DFT results

When an Ag₂CrGaF₈(010) slab [#65] (film 7.6 angstroms in thickness) is calculated with DFT (PBEsol), the ionization potential (IP) is 6.16 eV. When Y₂S₂Se [#71] is calculated with SevenNet-l3i5 (machine-learned potential), the softest optical mode frequency at q = 0 (negative if unstable) is 56.15 cm^-1.